Compound & Space group & System & Theory & Remark & Work function [eV] \\
\hline
Rh$_3$Cu$_7$ & C2/m & (1 1 0) slab, 7.0 Å thick layer & WC & - & 4.6 \\
AgCoCl$_3$ & - & neutral point defect v$_{\mathrm{Co}}$ in a sheet, 20-atom supercell & GGA-PBEsol & not the ground state; doubtful & 6.0 \\